First-principles data

compound  symmetry  functional  formation enthalpy [eV atom⁻¹]
YRe2GeC  Cmcm  revPBE  -0.3